Within GGA-PBE, tetragonal HfZrN<sub>2</sub>(110) surface (space group P4/mmm, no. 123) (11.3 Å thick) is found to have a N(E) within ~0.2 eV of E<sub>F</sub> of 0.309 states/eV per atom.